Computed values

crystal	case	functional	remark	result
p(2×1)-O/Mo(110) (0.5 ML, threefold hollow)	surface Mo atom (bonded to 2 O and 10 Mo, and to O of the adsorbate; 1.1 Å below the adsorbate-free surface's top heavy atom) beside intact adsorbed acetone, surface coverage 0.89 nm⁻²	RPBE ΔSCF on r2SCAN+rVV10 geometries	-	Mo 3d5/2 core-level binding energy (CLBE, Fermi-level reference, aligned to one measured peak) 228.35 eV; Mo 3d5/2 core-level shift with respect to the substrate line 0.45 eV
bare Al(111)	Mo atom (in F5Mo; bonded to 5 F, and to Al of the surface) of the adsorbed product of the step MoF6 → MoF5* + F*, coverage 0.91 per nm²	r2SCAN ΔSCF on r2SCAN+rVV10 geometries	its lab check passed, but had no case like this; its calibration, in a metal, may not carry over; the product may have lower forms; about the mean of a spin-split line; less sure for a transition metal in a compound	Mo 3d5/2 core-level binding energy (CLBE, Fermi-level reference, aligned to one measured peak) 229.11 eV
germanium (100) surface (2×1) whose dimers each carry one hydrogen atom and one OH group, with all the groups on the same side of the row	Mo atom (in ClMoO2; bonded to 2 O and Cl, and to 2 O of the surface) of the adsorbed product of the step O-H* + MoO2Cl2 → O-MoO2Cl* + HCl, surface coverage 0.78 nm⁻²	PBEsol ΔSCF on r2SCAN+rVV10 geometries	its lab check passed, but had no case like this; its calibration, in a metal, may not carry over; the product may have lower forms; less sure, as electrons probably drifted into a level that the hole pulls down; functionals disagree widely; less sure for a transition metal in a compound	Mo 3d5/2 core ionization energy (relative to the vacuum level of the surface with no adsorbate, calibrated using one experimental peak) 236.03 eV
bare amorphous InGaZnO4	Mo atom (bonded to 6 C) of intact adsorbed Mo(CO)6, coverage 0.86 per nm²	PBEsol ΔSCF on r2SCAN+rVV10 geometries	its lab check passed, but had no case like this; one small patch, and a learned potential made the glass; its calibration, in a metal, may not carry over; less sure for a transition metal in a compound	Mo 3d5/2 core ionization energy (relative to the vacuum level of the surface with no adsorbate, calibrated using one experimental peak) 234.51 eV